Simulation summary

A nearest-neighbor Ti_Hf–P_Si pair in hafnon (HfSiO4) (charge -1, spin 1, about Cs symmetry, nucleus: Ti with 7 O at 2.13 to 2.46 Å, part of the defect and with the most spin) was studied in PBEsol on HSE06 geometries (remark: transition-metal guests' couplings missed their lab check; the orbital term is left out, and may be large), where its dipolar hyperfine constant T for ⁴⁷Ti (A∥ = a_iso + 2T) equals -6.11 MHz.
A surface O atom (bonded to 3 Al, and to Sn of the adsorbate; 0.1 Å below the adsorbate-free surface's top heavy atom; one of 2 alike) beside intact adsorbed SnCl4 on bare (0001) surface of α-Al2O3 (coverage 0.73 per nm²) was studied in r2SCAN+rVV10 (remark: partly dissociated, with a bond stretched by over 18%; at best metastable, as a reacted form is lower), where its distance from O to its nearest bonded Al neighbour equals 1.81 Å, its distance from O to its farthest bonded Al neighbor equals 2.00 Å and its surface–adsorbate O–Sn bond length equals 2.12 Å.
Within r2SCAN, an In atom (bonded to 5 O; 2.65 Å from the defect) at an O vacancy (charge 0; the missing O was bonded to 1 In and 2 Ga; nearest metals Ga at 1.3 Å, Ga at 1.4 Å, In at 2.6 Å, Ga at 3.3 Å and In at 3.7 Å) in a-InGaO (In:Ga = 1:5) (remark: such values missed their lab check, which had only other elements; a learned potential made the glass) is found to have a ¹¹⁵In C_Q of 228 MHz and an EFG asymmetry parameter η of 0.81.
Within HSE06 ΔSCF on r2SCAN geometries, an O atom (neighbours Zn at 1.92 Å (which has 4 O), In at 2.16 Å (6 O), In at 2.26 Å (5 O), In at 2.28 Å (6 O)) in a-InZnO (In:Zn = 1:1) (defect-free, quenched sample 7) (remark: not checked against measurements; a learned potential made the glass) is found to have an O 1s core-level binding energy shift relative to the O average in the defect-free film of -0.11 eV.
the gas-phase dissociation Pd(NH2)(hfac)⁺ → Pd(NH2) + hfac⁺ (rearranged) (hfac: hexafluoroacetylacetonato) was studied in ωB97M-V//ωB97X-D3(BJ) (remark: not checked against measurements), where its dissociation energy D_0 equals 4.60 eV.
Mn_Ga in InGaZnO4 in P2/m, No. 10 (Ga and Zn ordered in rows, charge -1, spin 5/2, about Cs symmetry, nucleus: In with 6 O at 2.17 to 2.23 Å, 3.66 Å from the atom with the most spin) was studied in DD-PBE0 on HSE06 geometries (remark: the isotropic part lacks core polarization), where its indium-115 isotropic HFC constant equals 8.06 MHz and its axial component of the ¹¹⁵In hyperfine tensor, (A∥ − a_iso)/2 equals 0.44 MHz.
Zn migration by the vacancy mechanism in IrAl in Pm-3m (on Al's site, paired with a vacancy of Al) was studied in r2SCAN, where its net Bader charge of the Zn atom in the transition state equals 0.62 e, its magnetic moment of Zn at the transition state equals 0 μ_B, its V_rel (saddle point) equals 0.3 Å3, its shortest Zn-Ir interatomic distance at the saddle point equals 2.59 Å and its shortest Zn-Al interatomic distance at the saddle point equals 2.96 Å.
Within HSE06 ΔSCF on r2SCAN geometries, a Zn atom (with a share of the trapped electrons; neighbours O at 1.96, 2.01 and 2.15 Å; nearest metal Ga at 2.70 Å; 2.2 Å from the defect) at interstitial H (charge -1; as a hydroxyl; nearest metals Zn at 2.2 Å, Zn at 2.4 Å, Zn at 2.5 Å, In at 3.0 Å and In at 3.1 Å) in amorphous oxide with a metal composition of In:Ga:Zn = 3:2:1 (remark: not checked against measurements; a learned potential made the glass; the structure isn't a minimum in HSE06; it may ionize in a larger cell; metals trap two of the electrons, and in HSE06 such forms are almost never as stable as charge +1; without the cell's charged background, about 0.2 eV higher per unit of positive charge) is found to have a Zn 2p core-level binding energy shift relative to the Zn average in the defect-free film of 0.01 eV.
Within r2SCAN, a Zn atom (bonded to 4 O at 1.89 to 2.00 Å) in amorphous In-Ga-Zn oxide (In:Ga:Zn = 2:1:3) (defect-free, quenched sample 3) (remark: such values missed their lab check; a learned potential made the glass) is found to have a ⁶⁷Zn quadrupolar coupling constant C_Q of -19.4 MHz and an EFG asymmetry parameter η of 0.82.
Within rev-vdW-DF2, the reaction MoO2(acac)2* + H* → MoO2(acac)* + Hacac* on Mo(111) (Hacac: acetylacetone (enol), acac: acetylacetonate) (remark: this method missed its lab check; probably too high; only an estimate, as no saddle converged) is found to have an E_a relative to separately adsorbed reactants of 1.03 eV.
The band of the bend of OH bonded to Si (mixed with the Si-O stretch of OH bonded to Si; motion of the slab's own bonds; the lower in wavenumber of 2 such; one mode per cell) at the reacting site before the step O-SiMe3* + BCl3 → O-BCl2* + SiMe3Cl (earlier: SiMe3(NMe2) binds at O-H and loses NMe2 as HNMe2) on α-cristobalite SiO2(101) with 4.9 single silanols per nm² (1.6 nm² cell) was studied in r2SCAN+rVV10 (remark: not checked against measurements), where its surface-normal component of the infrared intensity per cell equals 0.8 km/mol.
Within RPBE//r2SCAN+rVV10, the reaction Zr* + 4 F* + 2 CH4(g) → Zr vacancy + ZrF2(CH3)2(g) + 2 HF(g) at a top Zr atom (originally bonded to 6 F; already out on the surface, 6.4 Å from its lattice site) on surface-fluorinated monoclinic ZrO2(-111) (F coverage: 18.0 atoms/nm²) (in a rebuilt form of the surface, 1.33 nm² cell) (remark: r2SCAN+rVV10 missed its lab check on which materials etch; the surface has many rebuilt forms, and lower ones may exist; the surface is metastable, as it has a lower form) is found to have an overall reaction energy, normalized per atom removed of 5.65 eV.